Simulation summary

According to DFT-PBEsol, SrScInO₄ [Cmc2₁, orthorhombic] (remark: doubtful) has a direction-averaged hole mass mh (harmonic mean) of 2.270 mₑ.

According to r2SCAN+D3(BJ), AsSeBr [R3m, rhombohedral] has a direction-averaged hole mass mh (harmonic mean) of 0.681 mₑ.